Computed values

We ran r2SCAN+rVV10 on hexagonal K3Sb(10-11) covered by CrB-type NiB(010) (remark: this method failed a lab check: work of separation) and found that its work per unit area to separate the interface into two free surfaces is 0.964 J m⁻². We ran r2SCAN+rVV10 on R-3m PtTe(0001) on P-3m1 CaZn2As2(0001) and found that its shortest distance across the interface is 2.70 angstrom and its interfacial dipole energy is 0.158 eV. When the junction between SrHfO3 and PbHfO3, pseudomorphic on KTaO3(001) is calculated with a dielectric-dependent hybrid + spin-orbit coupling, the VBM of SrHfO3 relative to PbHfO3 is -1.20 eV, the calculated Eg(SrHfO3) is 6.31 eV and the calculated Eg(PbHfO3) is 3.05 eV. We ran r2SCAN+rVV10 with HSE06 band edges on trigonal Ge2Sb2Te5(0001) on hexagonal MoS2(0001) and found that its VBM of Ge2Sb2Te5 relative to MoS2 is 0.944 eV and its CBM of Ge2Sb2Te5 relative to MoS2 is -0.170 eV. We ran r2SCAN+rVV10 on hexagonal CdS(10-10) covered by orthorhombic Mg2SiO4(100) and found that its work per unit area to separate the interface into two free surfaces is 0.685 J m⁻², its shortest distance across the interface is 2.21 angstrom and its interfacial dipole energy is -1.37 eV. We ran r2SCAN+rVV10 on tetragonal InGaAs2(100) [zincblende (110)] covered by cubic TmAu(110) (remark: this method failed a lab check: work of separation) and found that its work per unit area to separate the interface into two free surfaces is 1.78 J m⁻². When monoclinic In6S7(001) covered by anti-ThCr2Si2-type La2BiO2(103) is calculated with r2SCAN+rVV10, the shortest distance across the interface is 2.89 angstrom and the interfacial dipole energy is -0.911 eV. When tetragonal CdSnP2(110) covered by cubic ZnSe(110) is calculated with r2SCAN+rVV10, the work per unit area to separate the interface into two free surfaces is 1.30 J m⁻², the shortest distance across the interface is 2.31 angstrom and the interfacial dipole energy is 0.0872 eV. When monoclinic Zn3Mo2O9(001) covered by tetragonal FeNi(100) is calculated with r2SCAN+rVV10 (remark: this method failed a lab check: work of separation), the work per unit area to separate the interface into two free surfaces is 1.50 J m⁻². We ran r2SCAN+rVV10 with HSE06 band edges on cubic BaO(100) on cubic GeTe(100) and found that its VBM of BaO relative to GeTe is -1.95 eV and its CBM of BaO relative to GeTe is 0.998 eV. When sulvanite-type Cu3TaTe4(110) on hexagonal MoSe2(0001) is calculated with r2SCAN+rVV10 with HSE06 band edges, the VBM of Cu3TaTe4 relative to MoSe2 is 0.790 eV and the CBM of Cu3TaTe4 relative to MoSe2 is 1.02 eV. We ran r2SCAN+rVV10 on Fm-3m TaN(100) on Fm-3m Na2Se(110) (remark: this method failed a lab check: work of separation) and found that its work per unit area to separate the interface into two free surfaces is 0.744 J m⁻². We ran r2SCAN+rVV10 with HSE06 band edges on HfSe2 on GaSe (remark: this method failed a lab check: barrier for holes) and found that its VBM of GaSe relative to HfSe2 is -0.479 eV. We ran r2SCAN+rVV10 with HSE06 band edges on monolayer WS2 on WSi2(110) (remark: this method failed a lab check: a barrier's change between two contacts, against spectra) and found that its n-type Schottky barrier is 0.525 eV and its p-type Schottky barrier is 1.54 eV. When Hf3Pt on amorphous ZrO2 is calculated with r2SCAN (remark: a learned potential made the glass; this method failed a lab check: effective work function on HfO₂), the effective work function (EWF) is 3.67 eV. We ran r2SCAN+rVV10 on trigonal CaZn2As2(0001) covered by hexagonal CaAgP(10-10) and found that its work per unit area to separate the interface into two free surfaces is 1.45 J m⁻², its shortest distance across the interface is 2.34 angstrom and its interfacial dipole energy is -0.246 eV.